With TM, we obtain for a neutral hafnium monovacancy (next to 2 S and 4 Se) in Hf3ZrS2Se6 (P1) (supercell of 36 atoms) a calculated largest Eg near the Fermi energy of 0.724 eV and a calculated electronic gap between occupied and empty levels of 0.000 eV.
With GGA-PBEsol, we obtain for scandium on the calcium site (next to 12 Al, 3 Ba and 1 Ca) in BaCa3Al8 (P3m1) (1 out of 9) an electronic density of states near the Fermi level (within about 0.4 eV) of 0.521 states/eV per atom.